{"compound": "InGaZnO4", "space_group": "P2/m", "system": "Hf on In's site next to a vacancy of In, Ga and Zn ordered in rows, charge -1, spin 1/2, on the In site with 6 O at a mean 2.19 Å and the In site with 6 O at a mean 2.19 Å, about C1 symmetry, nucleus: In with 6 O at 2.13 to 2.21 Å, 5.06 Å from the atom with the most spin", "method": "hybrid DFT (HSE06)", "remark": "the sign means little, as η is near 1", "¹¹⁵In nuclear quadrupole coupling constant [MHz]": 154, "quadrupolar asymmetry parameter ηQ": 0.94}
{"compound": "cubic In₂O₃", "system": "Oᵢ defect, charge +1, spin 1/2, about C1 symmetry, nucleus: In with 6 O at 2.08 to 2.26 Å, 2.18 Å from the atom with the most spin", "method": "DD-PBE0 on HSE06 geometries", "¹¹⁵In nuclear quadrupole coupling constant [MHz]": 221, "Voronoi spin population of the atom [electrons]": -0.002}